Computed values

HgCdS2 (#160) was studied in PET-MAD-S 1.6 (machine-learned potential), where its average volume per atom equals 26 Å^3/atom. The (100) surface of ZrSiTe (P4/nmm) (7.4 Å film) was studied in rSCAN (remark: doubtful: it includes the strain energy of another functional's geometry), where its γ_surf equals 1.4 J m-2. The (11-20) surface plane of AlZr2C MAX phase (#194) (4.9-Å-thick slab) was studied in PET-MAD-S 1.6 (machine-learned potential), where its γ_surf equals 2.2 J m-2. Within LDA, Co (#225) is found to have a magnetic moment per atom of 1.6 μB/atom. Measurements on it find a saturation moment per atom of 1.7 μB (close-packed cubic). A two-dimensional (2D) nanosheet of ZrTe2 (#164) (4 ML) was studied in LDA, where its electron work function equals 5.2 eV. A two-dimensional (2D) nanosheet of SnHfN2Cl2 was studied in PBE, where its CBM depth below vacuum equals 6.0 eV. The (110) surface plane of L10 FeNi (8.7-Å-thick slab) was studied in PBEsol, where its N(E) within ~0.2 eV of EF equals 0.906 states/eV per atom, its spin polarization near the Fermi level equals -52.28 % and its largest atomic spin magnetic moment equals 2.905 Bohr magnetons. Within r²SCAN, InGaSb2 (Pmn21) is found to have a ΔHf of -0.2 eV atom⁻¹. Within PET-OMat-S+D3(BJ) (machine-learned potential), Bi substituting for Se (site 1 of 2) in WSeS (P-1) (1 in 8) is found to have an energy of substitution of 1.9 eV. The (010) surface plane of ferroelectric orthorhombic ZrO2 (15.3-Å-thick slab) was studied in PBE, where its γ_surf equals 1.6 J m-2. Measurements on ZrO2 (monoclinic, P21/c) find a mean surface energy of 1.9 J/m² (surface enthalpy, derived from calorimetric data). Within HSE06, SnGeSb2Te5 (#8) is found to have a calculated energy band gap of 0.0 eV. The (11-20) surface of In3GaN4 (R3m) (8.6 Å film) was studied in PBEsol, where its CBM depth below vacuum equals 4.7 eV.